First-principles data

Q: What does HSEsol give for V2NbCu3 (P4/mmm)?
A: The frequency of the lowest Γ-point optical mode (negative values denote imaginary frequencies) is 101.5 1/cm.

Task: estimate the DFT-PBEsol result for Sr2VNbO6 (C2/m, No. 12) (AFM, alternating (001) planes).
Answer: near-Fermi-level density of states (DOS, window half-width ≈ 0.4 eV) 0.266 states/eV per atom and largest on-site spin moment 1.087 μ_B

Task: estimate the DFT (LDA) result for LaAlSe2 (Cm, No. 8) (under 6 GPa pressure).
Answer: mean atomic volume 21.7 Å^3/atom

Q: What does DFT-PBEsol give for MgGa2SiAs4 (C2, No. 5)?
A: The E − E(I-42m ordering) is 22.15 meV atom⁻¹.